PBE-D4 predicts that CAN-type SiO2 at 285 K and 1.5 bar (Xe alone) has a heat of adsorption Q_ads of 38.4 kJ/mol, a barrier for diffusion through the framework of 0.142 RT and a log10(KH [mmol g⁻¹ bar⁻¹]) of 3.22.